First-principles data

With HSE, we obtain for Hf-site W neighboring an O interstitial in monoclinic hafnium oxide (space group P2<sub>1</sub>/c, No. 14) (remark: W_Hf–O_i(+2) is lower with its parts further apart) a net spin moment (charge +2) of 0 μB.